First-principles data

According to LAK on r2SCAN geometries, an O atom (bonded to 4 In; 2.67 Å from the defect) at an O vacancy (charge 0; the missing O was bonded to 3 In; nearest metals In at 2.3 Å, In at 2.3 Å, In at 2.4 Å, In at 2.8 Å and In at 3.2 Å) in non-crystalline In-Zn oxide of metal composition In:Zn = 5:1 (remark: such values missed their lab check; a learned potential made the glass) has a nuclear quadrupole coupling constant C_Q of ¹⁷O of 3.33 MHz.

According to DD-PBE0 on HSE06 geometries, Lu on Hf's site next to Lu on Hf's site in monoclinic HfO2 [P21/c] (charge -1, spin 1/2, about C1 symmetry) (remark: this charge is never the stable one) has a N↑ − N↓ summed over all Hf atoms of -0.02 electrons, a N↑ − N↓ summed over all Lu atoms of 0.00 electrons and a N↑ − N↓ summed over all O atoms of 1.02 electrons.

According to RPBE//rev-vdW-DF2, Al(CH3)2Cl adsorbed on Al-terminated RuAl(100) precovered with 1.9 dmbd per nm² (1.61 nm² cell, dmbd: 2,3-dimethylbutadiene) (remark: the same calculation in rev-vdW-DF2 missed its lab check on clean surfaces; the clean surface's cell may differ in width) has a change in adsorption energy relative to the clean surface (positive = weaker binding) of 0.85 eV.

According to optB88-vdW//rev-vdW-DF2, SiCl2F2(ads) → SiCl2F(ads) + F(ads) over F-precovered (12.3 per nm²) Ru/Si-terminated RuSi(110) of the CsCl type (simulation cell of 0.97 nm² in the surface plane) (remark: the same calculation in rev-vdW-DF2 missed its lab check on clean surfaces' barriers; the surface itself rearranges; the layer rearranges into a lower form than its reference; the layer has a lower arrangement that the search missed; counts from the reactant's rearranged layer; may include a further rebuilding of the surface; only an estimate, as no saddle converged) has an Ea from the adsorbed reactant of 2.32 eV.